amorphous WO3 slab with a surface OH density of 4.1 per nm², modeling the native oxide on tungsten, reaction MoOF4 → MoOF3* + F*, 1.46 nm² cell by HSE06-D3(BJ)//r2SCAN+rVV10 (remark: r2SCAN+rVV10 missed its lab check on barriers; one patch of a glass that a learned potential made; other bonds change too) → surface reaction barrier starting from the adsorbed state 0.46 eV, saddle-point energy relative to the isolated reactants -0.54 eV